First-principles data

[LAK] LuNiSn (Pnma), after r2SCAN structural relaxation, unit cell with b < a < c: specific Sharvin conductance, (111) plane = 0.481 ×10¹⁵ S/m²
[LAK] Pd₅Ga₃ (Pbam), geometry optimized at the r²SCAN level, axis convention c < a < b: specific Sharvin conductance, (111) plane = 0.454 ×10¹⁵ S/m²
[r²SCAN] B1 yttrium monosulfide, cell and coordinates from the r²SCAN meta-GGA: specific Sharvin conductance, (001) plane = 0.704 ×10¹⁵ S/m², specific Sharvin conductance, (110) plane = 0.761 ×10¹⁵ S/m², specific Sharvin conductance, (111) plane = 0.782 ×10¹⁵ S/m²
[TASK] MgAu₂Ga (P6₃/mmc) (remark: not checked against measurements): specific Sharvin conductance, (0001) plane = 0.360 ×10¹⁵ S/m², specific Sharvin conductance, (101̄0) plane = 0.611 ×10¹⁵ S/m², specific Sharvin conductance, (112̄0) plane = 0.582 ×10¹⁵ S/m², specific Sharvin conductance, (101̄1) plane = 0.584 ×10¹⁵ S/m², ballistic conductance per area, mean over all planes = 0.533 ×10¹⁵ S/m²
[HSE06] Pd₅AgP (P4/mmm) (remark: not checked against measurements): specific Sharvin conductance, (001) plane = 0.577 ×10¹⁵ S/m², specific Sharvin conductance, (100) plane = 0.521 ×10¹⁵ S/m², specific Sharvin conductance, (110) plane = 0.563 ×10¹⁵ S/m², specific Sharvin conductance, (101) plane = 0.548 ×10¹⁵ S/m², specific Sharvin conductance, (111) plane = 0.561 ×10¹⁵ S/m², ballistic conductance per area, mean over all planes = 0.555 ×10¹⁵ S/m²
[LAK] ScNiB₄ (Pbam), geometry optimized at the r²SCAN level, axis convention c < a < b: specific Sharvin conductance, (111) plane = 0.533 ×10¹⁵ S/m²
[r²SCAN] WCoB (Pnma), r2SCAN structure, axes b < a < c: specific Sharvin conductance, (001) plane = 0.160 ×10¹⁵ S/m², specific Sharvin conductance, (100) plane = 0.161 ×10¹⁵ S/m², specific Sharvin conductance, (010) plane = 0.239 ×10¹⁵ S/m², specific Sharvin conductance, (110) plane = 0.222 ×10¹⁵ S/m², specific Sharvin conductance, (101) plane = 0.168 ×10¹⁵ S/m², specific Sharvin conductance, (011) plane = 0.234 ×10¹⁵ S/m²
[r²SCAN] TaNiAs (Pnma), after r2SCAN structural relaxation, unit cell with b < a < c: specific Sharvin conductance, (001) plane = 0.149 ×10¹⁵ S/m², specific Sharvin conductance, (100) plane = 0.156 ×10¹⁵ S/m², specific Sharvin conductance, (010) plane = 0.149 ×10¹⁵ S/m², specific Sharvin conductance, (110) plane = 0.153 ×10¹⁵ S/m², specific Sharvin conductance, (101) plane = 0.158 ×10¹⁵ S/m², specific Sharvin conductance, (011) plane = 0.149 ×10¹⁵ S/m²
[HSE06] NiRhP (P-62m), r2SCAN structure: specific Sharvin conductance, (0001) plane = 0.387 ×10¹⁵ S/m², specific Sharvin conductance, (101̄0) plane = 0.365 ×10¹⁵ S/m², specific Sharvin conductance, (112̄0) plane = 0.364 ×10¹⁵ S/m², specific Sharvin conductance, (101̄1) plane = 0.379 ×10¹⁵ S/m²
[PBEsol] β-MgPd₃ (remark: not checked against measurements): specific Sharvin conductance, (001) plane = 0.961 ×10¹⁵ S/m², specific Sharvin conductance, (110) plane = 1.00 ×10¹⁵ S/m², specific Sharvin conductance, (111) plane = 1.01 ×10¹⁵ S/m², ballistic conductance per area, mean over all planes = 0.992 ×10¹⁵ S/m²
[PBEsol] CsCl-type rhodium aluminide, cell and coordinates from the r²SCAN meta-GGA: specific Sharvin conductance, (001) plane = 0.480 ×10¹⁵ S/m², specific Sharvin conductance, (110) plane = 0.422 ×10¹⁵ S/m², specific Sharvin conductance, (111) plane = 0.429 ×10¹⁵ S/m²
[PBEsol] Ir₃Si (I4/mcm), cell and coordinates from the r²SCAN meta-GGA: specific Sharvin conductance, (001) plane = 0.391 ×10¹⁵ S/m², specific Sharvin conductance, (100) plane = 0.375 ×10¹⁵ S/m², specific Sharvin conductance, (110) plane = 0.378 ×10¹⁵ S/m², specific Sharvin conductance, (101) plane = 0.391 ×10¹⁵ S/m², specific Sharvin conductance, (111) plane = 0.391 ×10¹⁵ S/m²
[r²SCAN] Nb7B6C3 (Cmmm), r2SCAN structure, axes a < c < b: specific Sharvin conductance, (001) plane = 0.341 ×10¹⁵ S/m², specific Sharvin conductance, (100) plane = 0.355 ×10¹⁵ S/m², specific Sharvin conductance, (010) plane = 0.174 ×10¹⁵ S/m², specific Sharvin conductance, (110) plane = 0.353 ×10¹⁵ S/m², specific Sharvin conductance, (101) plane = 0.343 ×10¹⁵ S/m², specific Sharvin conductance, (011) plane = 0.341 ×10¹⁵ S/m²
[r²SCAN] Zr₂Au₂In (P4/mbm), cell and coordinates from the r²SCAN meta-GGA: specific Sharvin conductance, (001) plane = 0.503 ×10¹⁵ S/m², specific Sharvin conductance, (100) plane = 0.315 ×10¹⁵ S/m², specific Sharvin conductance, (110) plane = 0.304 ×10¹⁵ S/m², specific Sharvin conductance, (101) plane = 0.490 ×10¹⁵ S/m², specific Sharvin conductance, (111) plane = 0.472 ×10¹⁵ S/m²
[RPBE] Al (aluminum) (remark: not checked against measurements): specific Sharvin conductance, (001) plane = 1.52 ×10¹⁵ S/m², specific Sharvin conductance, (110) plane = 1.44 ×10¹⁵ S/m², specific Sharvin conductance, (111) plane = 1.46 ×10¹⁵ S/m², ballistic conductance per area, mean over all planes = 1.47 ×10¹⁵ S/m²
[r2SCAN + spin-orbit coupling] Y2Al (Pnma), r2SCAN structure, axes b < a < c: specific Sharvin conductance, (001) plane = 0.316 ×10¹⁵ S/m², specific Sharvin conductance, (100) plane = 0.315 ×10¹⁵ S/m², specific Sharvin conductance, (010) plane = 0.239 ×10¹⁵ S/m², specific Sharvin conductance, (110) plane = 0.279 ×10¹⁵ S/m², specific Sharvin conductance, (101) plane = 0.302 ×10¹⁵ S/m², specific Sharvin conductance, (011) plane = 0.271 ×10¹⁵ S/m²
[r²SCAN] TaCoB₂ (Pnma), after r2SCAN structural relaxation, unit cell with b < a < c: specific Sharvin conductance, (111) plane = 0.259 ×10¹⁵ S/m²
[r²SCAN] YNiGe₂ (Cmcm), r²SCAN meta-GGA geometry, axes labelled b, c, a from longest to shortest: specific Sharvin conductance, (111) plane = 0.545 ×10¹⁵ S/m²
[PBEsol] Sr₂Pd₃P₃ (Immm), r2SCAN-optimized geometry with lattice parameters a < b < c: specific Sharvin conductance, (001) plane = 0.161 ×10¹⁵ S/m², specific Sharvin conductance, (100) plane = 0.308 ×10¹⁵ S/m², specific Sharvin conductance, (010) plane = 0.290 ×10¹⁵ S/m², specific Sharvin conductance, (110) plane = 0.331 ×10¹⁵ S/m², specific Sharvin conductance, (101) plane = 0.308 ×10¹⁵ S/m², specific Sharvin conductance, (011) plane = 0.289 ×10¹⁵ S/m²
[TASK] Al2CuMg (Cmcm) (remark: not checked against measurements): specific Sharvin conductance, (111) plane = 0.640 ×10¹⁵ S/m², ballistic conductance per area, mean over all planes = 0.613 ×10¹⁵ S/m²
[HSE06] LaMgRh (Pnma), after r2SCAN structural relaxation, unit cell with b < a < c: specific Sharvin conductance, (111) plane = 0.327 ×10¹⁵ S/m²
[r²SCAN] γ-MoNi₃, r²SCAN meta-GGA geometry, axes labelled b, c, a from longest to shortest: specific Sharvin conductance, (111) plane = 0.692 ×10¹⁵ S/m²
[HSE06] BaPd4B (Pnma), r2SCAN structure, axes b < a < c: specific Sharvin conductance, (111) plane = 0.266 ×10¹⁵ S/m²
[r2SCAN (VASP)] γ-titanium aluminide (P4/mmm) (remark: not checked against measurements): specific Sharvin conductance, (001) plane = 0.707 ×10¹⁵ S/m², specific Sharvin conductance, (100) plane = 0.831 ×10¹⁵ S/m², specific Sharvin conductance, (110) plane = 0.835 ×10¹⁵ S/m², specific Sharvin conductance, (101) plane = 0.826 ×10¹⁵ S/m², specific Sharvin conductance, (111) plane = 0.835 ×10¹⁵ S/m², ballistic conductance per area, mean over all planes = 0.819 ×10¹⁵ S/m²